Computed values

ordered Si₀.₅Sn₀.₅ (R3̄m), Al incorporated on the Si sublattice, 1 out of 14 / GGA-PBE (remark: doubtful: it includes the strain energy of another functional's geometry) / substitution energy: 0.34 eV
Mg₂Hf₂ZrTiO₁₀ (Cm) / GGA-PBEsol / volume: 12.7 Å³/atom
Sn4S3Se5 (Pm) / HSE03 / calculated smallest direct gap: 1.306 eV
ordered Ge₀.₅Si₀.₅O₂ (100) surface (C2/m), t_film = 4.4 Å / rigid-ion Morse (force field) (remark: doubtful) / surface energy: 1.45 J/m2
tantalum mononitride (I4₁md) / GGA-PBE / lattice constant a: 2.915 Å / lattice constant c: 10.29 Å / density: 14.81 g/cm³ / mean distance to the nearest neighbour: 2.225 Å / mean distance from Ta to its 6 nearest neighbours: 2.238 Å; vs measured: TaN (phase not stated): density = 13.8 g/cm³ (given as specific gravity)
VAl (110) surface (P4/mmm), t_film = 11.3 Å / GGA-PBE / work function: 4.26 eV
In6Te3Se2S, sheet / HSE06@PBE (remark: doubtful) / ionization energy: 5.99 eV
HfSn3S8 (R-3m), Bi substituting for S (next to 3 Sn), 1 in 32 / r²SCAN (remark: doubtful) / net spin moment of the cell: 0.500 μB / largest spin moment on one atom: 0.032 μB
ordered Mg₀.₅Cd₀.₅Te (R3m) / PBE0@PBE / calculated band gap: 2.62 eV
Ge₅Si₂C₅ (Pm), neutral C-on-Si antisite (3-fold site), 24-atom simulation cell, with respect to the elemental phases / GGA-PBEsol / defect formation energy: 3.49 eV
gallium(III) phosphide (110) surface, t_film = 9.7 Å / GGA-PBEsol / electron affinity: 4.39 eV; vs measured: electron affinity = 3.45 eV (single crystal, (110) face, cleaved surface, approximate preliminary value, photoemission)
ordered In₀.₂₅Ga₀.₇₅Se (Cm), isolated sheet, 1-layer slab / LDA (remark: doubtful) / hole mass (harmonic mean over directions): 4.670 m_e
8H-SiC (P63mc), Al substituting for Si (site 1 of 4), 12.5% Al / PBE+D3 (remark: doubtful) / net spin moment of the cell: 0.109 μB / largest spin moment on one atom: 0.055 μB
HfFeGe (P6̄2m) / GGA-PBEsol / density of states within about 0.2 eV of the Fermi level: 0.596 states/eV per atom
Li₄PH (I4₁/a) / GGA-PBEsol / hole mass (harmonic mean over directions): 1.269 m_e / shear modulus (Hill average): 13.74 GPa / Young's modulus (Hill average): 35.92 GPa / elastic constant C11: 42.09 GPa / elastic constant C12: 23.60 GPa / elastic constant C13: 19.01 GPa
HAlO₂ (001) surface (Pa3̄), t_film = 4.8 Å / HSE06@PBE / ionization energy: 8.09 eV
Ba₂ScGaO₄F₂ (I4/mmm) / SevenNet-l3i5 (machine-learned potential) / energy of formation: -2.97 eV/atom
body-centered cubic vanadium (110) surface, t_film = 12.7 Å / GGA-PBEsol / work function: 4.85 eV; vs measured: V (Im-3m): work function = 4.11 eV (mean of literature values)
ThAl₃ (P6₃/mmc), neutral Al-site vacancy, supercell size: 24 atoms, chemical potential limit: Th-rich / r²SCAN / defect formation energy: 0.86 eV
monoclinic HfO2 (P21/c), (001) surface, 5.2 Å film / HSE06@PBE / ionization energy: 8.33 eV
ScTaPd₂Sn₂ (112̄0) surface (R3m), t_film = 6.7 Å / MACE-MPA-0 (machine-learned potential) / surface energy: 1.20 J/m2
GeSb₂Se₂Te₂ (R3̄m) / SevenNet-l3i5 (machine-learned potential) / energy of formation: -0.05 eV/atom
SnGe₃Si₂N₈ (C2) / GGA-PBEsol / calculated widest gap near the Fermi level: 1.923 eV / calculated gap between filled and empty levels: 1.923 eV
ZrTiNbN₃ (010) surface (Imm2), t_film = 8.9 Å / GGA-PBE / density of states within about 0.2 eV of the Fermi level: 0.505 states/eV per atom
Bi₃Se₄ (R3̄m), isolated sheet, 1-layer slab / LDA / work function: 4.88 eV
B2 AlPt (Pm-3m), (110) surface, 6.5 Å film / EAM (force field) / surface energy: 1.49 J/m2
LiNbO3-type ZnGeO3 (R3c), (11-20) surface, 5.1 Å film / PBE+D3 (remark: doubtful: it includes the strain energy of another functional's geometry) / surface energy: 1.24 J/m2
NbMoS4 (Cm), sheet, 1 layer / PBE+D3(BJ) / energy of formation: -0.98 eV/atom
NbW2MoSe8 (Pmm2), neutral Se-on-W antisite (site 2 of 2), 24-atom cell / PBE+D3(BJ) / mean outward shift of the defect site's first shell of neighbours: 0.189 Å / largest shift of a host atom: 0.491 Å
Hf₂ZrCN₂ (101̄0) surface (P3̄m1), t_film = 11.2 Å / GGA-PBEsol / mean distance to the nearest neighbour: 2.161 Å / distance between the film's outermost nuclei: 9.835 Å / shortest distance between two atoms: 2.017 Å
ordered In₀.₅Al₀.₅N (R3m), Si incorporated on the In sublattice, 1 out of 7 / r²SCAN (remark: doubtful) / substitution energy: -2.20 eV
GaAlInP₃ (P3m1), Hg incorporated on the Al sublattice, 1 out of 4 / r²SCAN / calculated widest gap near the Fermi level: 1.348 eV / calculated gap between filled and empty levels: 0.000 eV